Simulation summary

formula & space group & method & result \\
\hline
C7H8KNO3 & P21/c & r2SCAN+rVV10 shifted to the HSE06 gap & RI at 589 nm (25° from the c axis) 1.68; refractive index along the b axis at 589 nm 1.74; refractive index for 589 nm light polarised at an angle of 18° to the a-axis 1.88 \\
Yb(BH$_4$)$_2$ & #84 & r2SCAN shifted to the HSE06 gap & ordinary index n$_o$ at 589 nm (E ⊥ c) 1.83; real part of the refractive index for E ∥ c at 589 nm 1.87 \\
Na$_4$ThW$_4$O$_{16}$ & #88 & r2SCAN shifted to the HSE06 gap & ordinary index n$_o$ at 589 nm (E ⊥ c) 1.85; real part of the refractive index for E ∥ c at 589 nm 1.84 \\
Li$_2$TlNpO$_6$ & #146 & r2SCAN shifted to the HSE06 gap & ordinary index n$_o$ at 589 nm (E ⊥ c) 2.42; real part of the refractive index for E ∥ c at 589 nm 2.41 \\